Computed values

DFT (r2SCAN) run on La3NiZn3 (space group Imm2) finished: enthalpy of formation = -0.32 eV atom⁻¹
DFT (r2SCAN) run on Hf5Rh2In4 (space group Pbam) finished: enthalpy of formation = -0.56 eV atom⁻¹
HSE06+D3 run on DyWO4 (space group P2/c) finished: enthalpy of formation = -2.80 eV atom⁻¹
DFT (r2SCAN) run on Pd3Ag2 (space group R-3m) finished: enthalpy of formation = -0.02 eV atom⁻¹
DFT (r2SCAN) run on Ti3SnC4 (space group Pm-3m) finished: enthalpy of formation = -0.21 eV atom⁻¹
r2SCAN+rVV10 run on Ba2Sr2As2O (space group I4/mmm) finished: enthalpy of formation = -1.91 eV atom⁻¹
r2SCAN+U run on MgNi7Sn8(BO3)16 (space group R-3) finished: enthalpy of formation = -2.25 eV atom⁻¹
r2SCAN+rVV10 run on RbAu2Bi4 (space group P42/mnm) finished: enthalpy of formation = -0.12 eV atom⁻¹